DFT results

r2SCAN run on a-InGaZnO (In:Ga:Zn = 2:3:1), Ga atom (bonded to 5 O at 1.85 to 2.32 Å), defect-free, melt-quenched sample 4 (remark: such values missed their lab check; a learned potential made the glass) finished: nuclear quadrupole coupling constant C_Q of ⁷¹Ga = 21.2 MHz, η (EFG) = 0.18
LAK on r²SCAN geometries run on amorphous oxide of In and Ga in the atomic ratio 2:1, Ga atom (neighbours O at 1.88, 1.89, 1.90 and 2.00 Å; H at 1.77 Å; nearest metal In at 2.96 Å; 1.77 Å from the defect) at interstitial H (charge -1; as H on metal; nearest metals Ga at 1.8 Å, In at 1.9 Å, Ga at 2.5 Å, Ga at 2.9 Å and Ga at 3.1 Å) (remark: such values missed their lab check; a learned potential made the glass; usually not the lowest form at this charge) finished: nuclear quadrupole coupling constant C_Q of ⁷¹Ga = -11.4 MHz, η (EFG) = 0.51
r2SCAN run on a-InGaZnO (In:Ga:Zn = 1:4:1), Ga atom (bonded to 5 O at 1.87 to 2.01 Å), defect-free, melt-quenched sample 7 (remark: such values missed their lab check; a learned potential made the glass) finished: nuclear quadrupole coupling constant C_Q of ⁷¹Ga = 15.0 MHz, η (EFG) = 0.55
HSE06 on r²SCAN geometries run on amorphous oxide of Ga and Zn in the atomic ratio 5:1, Ga atom (bonded to 5 O; to 6 O without the defect; 3.85 Å from the defect) at interstitial H (charge -1; as a hydroxyl; nearest metals Zn at 2.2 Å, Ga at 2.6 Å, Ga at 2.7 Å, Ga at 2.8 Å and Ga at 2.9 Å) (remark: such values missed their lab check; a learned potential made the glass; metals trap two of the electrons; includes a lasting rearrangement of the glass) finished: nuclear quadrupole coupling constant C_Q of ⁷¹Ga = 25.0 MHz